Calculated properties

crystal & space group & system & functional & remark & surface energy γ [J/m^2] \\
\hline
V3Ru2Ga2 & R-3m & (10-11) surface, 10.7 Å film & r2SCAN & - & 2.90 \\
Zr2PdAl (110) surface & P4/mmm & 6.4-Å-thick slab & HSE12s & doubtful: it includes the strain energy of another functional's geometry & 1.63 \\
CaZnGe & P-62m & (10-10) surface, 11.9 Å film & HSE06 & doubtful: it includes the strain energy of another functional's geometry & 1.08 \\
Bi3SbSe6 & P21/m & (010) surface, 8.2 Å film & r2SCAN & doubtful: it includes the strain energy of another functional's geometry & 0.21 \\
K2RuBr6 (001) surface & C2/m & 11.8-Å-thick slab & PET-OMat-S (machine-learned potential) & - & 0.04 \\
Zr3N4 & R-3m & (11-20) surface, 8.5 Å film & PET-OMat-S (machine-learned potential) & - & 1.78 \\
Sr2CdO3 & P-3m1 & (10-10) surface, 12.3 Å film & MACE-MPA-0 (machine-learned potential) & - & 1.16 \\
HfVO4 & P21/c & (010) surface, 7.7 Å film & HISS & doubtful: it includes the strain energy of another functional's geometry & 1.18 \\